Calculated properties

Calculations on TiSi2N4 (I-42d) with GFN1-xTB (tight binding) yield a volume of 10 Å³/atom.

Calculations on MgZn$_{3}$O$_{4}$ (I$\bar{4}$2m, tetragonal) (+1.5% (001) biaxial strain, out-of-plane dimension fixed) with GGA-PBE (remark: without LO-TO splitting) yield a highest zone-center phonon of 492 cm-1.

Calculations on BaSrZrSnO$_{6}$ (F$\bar{4}$3m, cubic) with HSE06@PBE yield a calculated smallest direct gap of 6.071 eV.

With GGA-PBE, we obtain for Hf$_{2}$Ti$_{3}$Mo$_{3}$N$_{8}$ (Pm, monoclinic) (+0.5% strain applied along the [001] axis) a density of states within about 0.4 eV of the Fermi level of 0.369 states/eV per atom, an energy relative to the unstrained cell of 0.253 meV/atom and a uniaxial stress, positive in tension of 1.477 GPa.

With PBE0@PBE, we obtain for wurtzite AlN (P6$_{3}$mc, hexagonal) (+1% biaxial strain parallel to (0001)) a calculated band gap of 6.0 eV. Experimentally, unstrained AlN (wurtzite, P63mc) has a band gap of 6.2 eV (298 K).

With GGA-PBEsol, we obtain for Cu$_{5}$CoSn$_{2}$ (Pmm2, orthorhombic) (at 5 GPa) a density of states at the Fermi level of 0.523 states/eV per atom.

With GGA-PBE, we obtain for cubic SrSnO$_{3}$ (Pm$\bar{3}$m, cubic) an electron effective mass of 0.18 m_e.

With r²SCAN, we obtain for a free-standing 2D crystal of VTe$_{2}$ an ionization potential of 5.2 eV.